Calculated properties

Crystal; System; Method; Remark; Computed mean energy of the lowest majority-spin V d gap level relative to the VBM [eV]; Computed bottom of the lowest majority-spin V d level in the gap (above the valence band edge) [eV]; Computed upper bound of the lowest majority-spin V d level within the band gap, measured from the VBM [eV]; Occupancy of the lowest-energy majority-spin V d level within the gap [%]; Share on V of the lowest majority-spin V d level in the gap [%]
HfS2 (P-3m1) with V on 2.08% of the Hf sites (3.1×10²⁰ cm⁻³); bulk layered crystal, periodic array of neutral dopants, at the undoped r2SCAN+rVV10 lattice, no spin-orbit coupling; TASK on r²SCAN+rVV10 geometries; not checked against measurements; 0.020; -0.02; 0.040; 100; 66